When HfPdBi (I4mm) is calculated with rev-vdW-DF2, the electronic DOS in a window of about ±0.2 eV centered on the Fermi energy is 0.475 states/eV per atom and the avg. Fermi velocity vF is 5.623 10⁵ m/s. We ran PBEsol on the orthorhombic intermetallic Ta2W3(010) surface (Fmmm, #69) (4.6 Å film) and found that its electronic DOS in a window of about ±0.2 eV centered on the Fermi energy is 1.268 states/eV per atom.